First-principles data

- α-cristobalite SiO2(101) with 4.9 single silanols per nm², band of the Mo-O stretch of O bonded to Mo and Si (mixed with the Si-O stretch of O bonded to Mo and Si; one mode per cell) at the reacting site after the step O-MoCl4* + AlMe3 → O-MoMeCl3* + AlMe2Cl (earlier: MoCl5 binds at O-H and loses Cl as HCl), 1.6 nm² cell: rev-vdW-DF2 (remark: such values missed their lab check in r2SCAN+rVV10; the product may have lower forms) ν̃_harm 949 cm^-1